Calculated properties

Task: estimate the PBEsol ΔSCF on r2SCAN+rVV10 geometries result for a surface Al atom (bonded to F and 3 O, and to C of the adsorbate; 1.4 Å below the adsorbate-free surface's top heavy atom) beside intact adsorbed AlEt3 on amorphous Al2O3 with 7.2 F per nm² (coverage 0.90 per nm²) (remark: its lab check passed, but had no case like this; one small patch, and a learned potential made the glass; the surface is metastable, as it has a lower form; partly dissociated, with a bond stretched by over 18%; its calibration, in a metal, may not carry over; a bond of the surface opens).
Answer: BE(Al 2p3/2) relative to E_vac of the surface prior to adsorption (single-line experimental calibration) 80.59 eV

Q: What does r2SCAN ΔSCF on r2SCAN+rVV10 geometries give for a surface Al atom (bonded to 6 Ni and 3 Al, and to S of the adsorbate; 0.1 Å above the adsorbate-free surface's top heavy atom) beside intact adsorbed COS on clean NiAl(110) slab (1.08 nm⁻² coverage) (remark: its lab check passed, but had no case like this; its calibration, in a metal, may not carry over; at best metastable, as a reacted form is lower)?
A: The Al 2p3/2 core-level binding energy (CLBE, Fermi-level reference, aligned to one measured peak) is 72.68 eV.

Q: What does r2SCAN ΔSCF on r2SCAN+rVV10 geometries give for a surface Al atom (bonded to 6 Ru and 3 Al, and to Cl of the adsorbate; level with the adsorbate-free surface's top heavy atom; one of 2 alike) beside reacted Cl2 (split into 2 × Cl (on Al and Ru)) on clean RuAl(110) slab (1.00 nm⁻² coverage) (remark: its lab check passed, but had no case like this; its calibration, in a metal, may not carry over; other products may be lower)?
A: The Al 2p3/2 core-level binding energy (CLBE, Fermi-level reference, aligned to one measured peak) is 72.32 eV.